According to PBEsol, the band of the Si-O stretch of OH bonded to Ru and Si (one mode per cell) at the reacting site before the step O-H* + O-Ru(EtCp)* → (O)2Ru* + EtCpH (earlier: Ru(EtCp)(dmpd) binds at O-H and loses dmpd as Hdmpd; dmpd = 2,4-dimethylpentadienyl) on amorphous SiO₂ surface model (OH coverage = 4.1 nm⁻²) (1.5 nm² cell) (remark: not checked against measurements; one small patch, and a learned potential made the glass; rough, from few k-points) has an absolute IR intensity A per cell (E ∥ surface, both directions summed) of 250 km/mol. According to PBEsol, the band of the Zr-O stretch of OH bonded to Hf and Zr (mixed with the bend of OH bonded to Hf and Zr; one mode per cell) at the reacting site after the step O-H* + ZrCl4 → O-ZrCl3* + HCl on hydroxyl-terminated monoclinic HfO₂(1̄11) with 2.3 terminal and 2.3 bridged OH per nm² (1.3 nm² cell) (remark: not checked against measurements; the product may have lower forms; less sure, as it couples to atoms that were held) has an IR intensity per cell with the field normal to the surface of 0.2 km/mol. According to rev-vdW-DF2, the band of the umbrella of CH3 bonded to C (mixed with the antisymmetric deformation of CH3 bonded to C; the lower in wavenumber of 2 such; 2 modes per cell) at the reacting site after the step ZnEt2 → ZnEt* + Et* on clean Mo(110) (1.1 nm² cell) (remark: not checked against measurements; the product may have lower forms) has an IR intensity per cell with the field normal to the surface of 5.2 km/mol. At the rev-vdW-DF2 level, the band of the bend of SiH bonded to two Si and Sn (the lower in wavenumber of 2 such; one mode per cell) at the reacting site before the step H* + H* → H2(g) (at neighbouring atoms of two dimers in one row (Si-H and Sn-H)) on Si(001)(2×1)-H (2.4 nm² cell) (remark: not checked against measurements) shows an IR intensity per cell with the field normal to the surface of 0.1 km/mol. According to r2SCAN+rVV10, the band of the bend of NH bonded to C and Si (mixed with the antisymmetric deformation of CH3 bonded to C; the higher in wavenumber of 2 such; one mode per cell) at the reacting site before the step O-SiH2(NHtBu)* + H2O → O-SiH2(OH)* + tBuNH2 (earlier: SiH2(NHtBu)2 binds at O-H and loses NHtBu as tBuNH2) on amorphous InGaZnO₄ surface model (OH coverage = 6.9 nm⁻²) (1.2 nm² cell) (remark: not checked against measurements; one small patch, and a learned potential made the glass) has an IR intensity per cell with the field normal to the surface of 0.1 km/mol. At the rev-vdW-DF2 level, the band of the W-F stretch of F bonded to Ru and W (mixed with the skeletal bend at W bonded to five F and three Ru; the lower in wavenumber of 2 such; one mode per cell) at the reacting site after the step WF6 → WF5* + F* on clean Ru(0001) (1.0 nm² cell) (remark: not checked against measurements; the product may have lower forms) shows an IR intensity per cell with the field normal to the surface of 0.0 km/mol. At the r2SCAN+rVV10 level, the band of the umbrella of CH3 bonded to Si (3 modes per cell) at the reacting site after the step O-H* + SiMe3(NMe2) → O-SiMe3* + HNMe2 on OH-terminated α-Al₂O₃(11̄02) with 4.1 terminal OH nm⁻² and 4.1 bridging OH nm⁻² (1.2 nm² cell) (remark: not checked against measurements; the product may have lower forms) shows an IR intensity per cell with the field normal to the surface of 19 km/mol. According to PBEsol, the band of the umbrella of CH3 bonded to N (one mode per cell) at the reacting site after the step N-Hf(NH2)(NEtMe)2* + NH3 → N-Hf(NH2)2(NEtMe)* + HNEtMe (earlier: Hf(NEtMe)4 binds at N-H and loses NEtMe as HNEtMe, then NH3 replaces the grafted group's NEtMe with NH2, releasing HNEtMe) on β-Si₃N₄(0001) (NH₂: 6.0 nm⁻², NH: 6.0 nm⁻²) (1.5 nm² cell) (remark: not checked against measurements; the product may have lower forms) has an IR intensity per cell with the field normal to the surface of 0.1 km/mol. At the r2SCAN+rVV10 level, the band of the wag of NH2 bonded to Al (mixed with the torsion of NH3 bonded to Al; torsion of NH2 bonded to Al; the 4th highest in wavenumber of 4 such; 2 modes per cell) on NH₂/NH₃-terminated AlN(0001) (3:1 ratio, all surface Al atoms capped) (1.0 nm² cell) (remark: not checked against measurements; the slab has an unscreened polarization field) shows an IR intensity per cell with the field normal to the surface of 1.3 km/mol. At the PBEsol level, the band of the O-H stretch of hydrogen-bonded OH bonded to Hf and two La (one mode per cell) at the reacting site after the step O-HfCl3* + H2O → O-HfCl2(OH)* + HCl (earlier: HfCl4 binds at O-H and loses Cl as HCl) on hydroxylated (0001) surface of hexagonal La₂O₃ with 10.0 OH groups per square nanometer (1.2 nm² cell) (remark: not checked against measurements; one of several forms of this termination; the product may have lower forms; rough, from few k-points) shows an absolute IR intensity A per cell (E ∥ surface, both directions summed) of 2500 km/mol. According to PBEsol, the band of the Ge-Si stretch of Si bonded to three C and Ge (one mode per cell) at the reacting site after the step Ge-H* + SiMe3(NMe2) → Ge-SiMe3* + HNMe2 on Ge(100)-(2×1), with one H on each dimer atom (1.3 nm² cell) (remark: not checked against measurements; the product may have lower forms; rough, from few k-points) has an absolute IR intensity A per cell (E ∥ surface, both directions summed) of 10 km/mol. According to rev-vdW-DF2, the band of the symmetric C-H stretch of CH3 bonded to C (the higher in wavenumber of 2 such; one mode per cell) at the reacting site after the step ZnEt2 → ZnEt* + Et* on clean Ir(111) (1.0 nm² cell) (remark: not checked against measurements; the product may have lower forms) has an IR intensity per cell with the field normal to the surface of 3.5 km/mol.